Calculated properties

[r2SCAN+rVV10] ZB AlN containing 4.17% calcium and 2.08% vanadium (cation basis), fully relaxed, single Al45Ca2VN48 SQS (remark: not checked against measurements): energy relative to the wurtzite phase = 65.8 meV per formula unit
[r2SCAN meta-GGA] Cd-doped zinc-blende ZnO (8.33% of cations replaced), fully relaxed, single Zn44Cd4O48 SQS (remark: not checked against measurements): energy relative to the wurtzite phase = 18.0 meV per formula unit